Formula & Case & Method & Remark & Indium 3d core-level binding energy minus its mean value in the film without defects [eV] \\
\hline
a-InGaZnO$_4$ (cooling rate 270 K/ps) & In atom (with a share of the trapped electrons; neighbours O at 2.09, 2.13 and 2.36 Å; nearest metal In at 2.74 Å; 2.5 Å from the defect) at an O vacancy holding one H (charge -1; as H on metal; the missing O was bonded to 2 In and 2 Zn; nearest metals Zn at 1.9 Å, In at 2.0 Å, In at 2.5 Å, Zn at 2.8 Å and In at 3.5 Å) & r2SCAN ΔSCF & not checked against measurements; a learned potential made the glass; metals trap two of the electrons, and in HSE06 such forms are almost never as stable as charge +1; includes a lasting rearrangement of the glass; without the cell's charged background, about 0.2 eV higher per unit of positive charge & -0.05 \\